{"compound": "In2O3 (cubic, Ia-3) with a substitutional Re content of 9.5×10²⁰/cm³ (3.12% of In lattice sites)", "system": "periodic array of neutral dopants, site beside 6 O, at the undoped r2SCAN lattice, site symmetry -3", "method": "r2SCAN", "remark": "the same calculation in HSE06 missed its lab check", "[m_opt(SOC) − m_opt(no SOC)]/m_opt(no SOC) for the rigid-band pristine host with the same number of electrons [%]": 0.0}
{"compound": "Br-doped CdTe (F-43m, 2.3×10²⁰ cm⁻³, 1.56% of Te sites substituted)", "system": "periodic array of neutral dopants, at the undoped r2SCAN+rVV10 lattice", "method": "r2SCAN", "remark": "the same calculation in HSE06 missed its lab check", "[m_opt(SOC) − m_opt(no SOC)]/m_opt(no SOC) for the rigid-band pristine host with the same number of electrons [%]": 1}
{"compound": "bulk ZnSe (F-43m) in which Cu substitutes for 6.25% of the Zn (N_Cu = 1.4×10²¹ cm⁻³)", "system": "periodic array of neutral dopants, at the undoped r2SCAN lattice", "method": "r2SCAN", "remark": "the same calculation in HSE06 missed its lab check", "relative spin-orbit correction to the hole conductivity mass (host bands held rigid, equal hole density) [%]": 26}
{"compound": "GaSb (F-43m) with Mg on 1.56% of the Ga sites (2.7×10²⁰ cm⁻³)", "system": "periodic array of neutral dopants, at the undoped r2SCAN+rVV10 lattice", "method": "r2SCAN", "remark": "the same calculation in HSE06 missed its lab check", "relative spin-orbit correction to the hole conductivity mass (host bands held rigid, equal hole density) [%]": 24}
{"compound": "bulk ZnTe (F-43m) in which Sb substitutes for 6.25% of the Te (N_Sb = 1.1×10²¹ cm⁻³)", "system": "periodic array of neutral dopants, at the undoped r2SCAN+rVV10 lattice", "method": "r2SCAN", "remark": "the same calculation in HSE06 missed its lab check", "relative spin-orbit correction to the hole conductivity mass (host bands held rigid, equal hole density) [%]": 21}
{"compound": "2H-MoS2 (P63/mmc) with 12.5% of the Mo atoms replaced by Zr (2.3×10²¹ cm⁻³)", "system": "bulk layered crystal, periodic array of neutral dopants, at the undoped r2SCAN+rVV10 lattice", "method": "r²SCAN on r²SCAN+rVV10 geometries", "remark": "the same calculation in HSE06 missed its lab check", "relative spin-orbit correction to the hole conductivity mass (host bands held rigid, equal hole density) [%]": 3}
{"compound": "Te-doped GaSb (F-43m, 2.7×10²⁰ cm⁻³, 1.56% of Sb sites substituted)", "system": "periodic array of neutral dopants, at the undoped r2SCAN+rVV10 lattice", "method": "r2SCAN", "remark": "the same calculation in HSE06 missed its lab check", "[m_opt(SOC) − m_opt(no SOC)]/m_opt(no SOC) for the rigid-band pristine host with the same number of electrons [%]": 1}
{"compound": "W-doped MgZnO2 (Pmc2₁) with 3.12% of the Mg sites replaced by W (6.6×10²⁰ cm⁻³)", "system": "ordered alloy, periodic array of neutral dopants, at the undoped r2SCAN lattice, site symmetry m", "method": "r2SCAN", "remark": "the same calculation in HSE06 missed its lab check; another form is close in energy, and other methods may prefer it", "[m_opt(SOC) − m_opt(no SOC)]/m_opt(no SOC) for the rigid-band pristine host with the same number of electrons [%]": 0.0}
{"compound": "rutile-phase GeO2 (space group P42/mnm) with 3.12% of the O atoms replaced by F (2.2×10²¹ cm⁻³)", "system": "periodic array of neutral dopants, at the undoped r2SCAN lattice", "method": "r2SCAN", "remark": "the same calculation in HSE06 missed its lab check", "[m_opt(SOC) − m_opt(no SOC)]/m_opt(no SOC) for the rigid-band pristine host with the same number of electrons [%]": 0.0}
{"compound": "α-Ga2O3 (R-3c) doped with Ce on 3.12% of the Ga sites (1.3×10²¹ cm⁻³)", "system": "periodic array of neutral dopants, at the undoped r2SCAN lattice", "method": "r2SCAN", "remark": "the same calculation in HSE06 missed its lab check; dopant states pin the Fermi level, so the carrier count is an estimate", "[m_opt(SOC) − m_opt(no SOC)]/m_opt(no SOC) for the rigid-band pristine host with the same number of electrons [%]": 0.0}
{"compound": "γ-InSe (R3m) with Cd on 2% of the In sites (3.4×10²⁰ cm⁻³)", "system": "bulk layered crystal, periodic array of neutral dopants, site beside 3 Se and 1 In (in its layer's upper half, along z), at the undoped r2SCAN+rVV10 lattice, site symmetry 3m", "method": "r²SCAN on r²SCAN+rVV10 geometries", "remark": "the same calculation in HSE06 missed its lab check; another form is close in energy, and other methods may prefer it", "relative spin-orbit correction to the hole conductivity mass (host bands held rigid, equal hole density) [%]": 1}
{"compound": "antimony-doped diamond (Fd-3m, 3.12% of C sites substituted, 5.5×10²¹ cm⁻³)", "system": "periodic array of neutral dopants, at the undoped r2SCAN lattice", "method": "r2SCAN", "remark": "the same calculation in HSE06 missed its lab check", "[m_opt(SOC) − m_opt(no SOC)]/m_opt(no SOC) for the rigid-band pristine host with the same number of electrons [%]": 0.0}
{"compound": "bulk BP (F-43m) in which Si substitutes for 6.25% of the B (N_Si = 2.7×10²¹ cm⁻³)", "system": "periodic array of neutral dopants, at the undoped r2SCAN lattice", "method": "r2SCAN", "remark": "the same calculation in HSE06 missed its lab check", "[m_opt(SOC) − m_opt(no SOC)]/m_opt(no SOC) for the rigid-band pristine host with the same number of electrons [%]": 0.0}